DFT results

hybrid DFT (HSE06) run on h-boron nitride (space group #194), Mg–vacancy complex (MgB–VN), at the measured lattice, charge -1, spin 1/2, about Cs symmetry, nucleus: N with 3 B at 1.44 to 1.45 Å, 3.48 Å from the atom with the most spin, mean of 2 alike finished: ¹⁴N Fermi contact hyperfine constant = 2.72 MHz, dipolar hyperfine coupling T of ¹⁴N (A∥ = A_iso + 2T) = 0.59 MHz, quadrupolar coupling constant CQ for nitrogen-14 = -0.14 MHz, asymmetry parameter η = 0.51, Voronoi spin population of the atom = 0.015 electrons, spin-up minus spin-down s occupation in the atom's PAW sphere = 0.001 electrons